| crystal | case | method | remark | ¹⁷O quadrupole coupling constant (C_Q) [MHz] |
|---|---|---|---|---|
| reduced-density amorphous InGaZnO4 (ρ = 4.75 g cm⁻³) | O atom (bonded to 1 In, 2 Ga and 1 Zn; to 1 In and 2 Ga without the defect; 2.83 Å from the defect) at interstitial H (charge -1; as H on metal; nearest metals Ga at 1.6 Å, In at 2.9 Å, Zn at 2.9 Å, In at 3.1 Å and Zn at 3.1 Å) | HSE06 on r2SCAN geometries | such values missed their lab check; a learned potential made the glass; the structure isn't a minimum in HSE06; usually not the lowest form at this charge; includes a lasting rearrangement of the glass | 3.61 |